compound  symmetry  system  functional  computed bandgap energy [eV]  expt.
Ti2AlC MAX phase  No. 194  P = 12 GPa  PBE  0.00  Ti2AlC (MAX phase, P63/mmc) at ambient pressure: band gap = 0 eV (a metal, no gap)